Calculated properties

- clean Al(111) surface, N atom (in N2, which has no bond to the surface; bonded to N; one of 2 alike) of reacted N2O (split into N2 (with no bond to the surface) and O (on Al)), coverage 0.91 per nm²: r2SCAN+rVV10 (remark: other products may be lower) bond length N-N 1.09 Å, height above the adsorbate-free surface's top heavy atom 3.7 Å
- wurtzite GaN (space group P63mc), Sc on Ga's site next to interstitial N, charge +1, Cs symmetry: HSE06 at r2SCAN's lattice bond length N-N (at the defect) 1.249 Å
- (OH + H)/Ge(100)-(2×1) (one pair per dimer, all OH on one side of the row), N atom (in N2, which has no bond to the surface; bonded to N; accepting an H bond from O; one of 2 alike) of reacted N2O (split into N2 (with no bond to the surface) and O (on Ge)), coverage 0.78 per nm²: r2SCAN+rVV10 (remark: other products may be lower) bond length N-N 1.09 Å, hydrogen-bond length from H to its acceptor (accepted from O) 2.26 Å, height above the adsorbate-free surface's top heavy atom 1.6 Å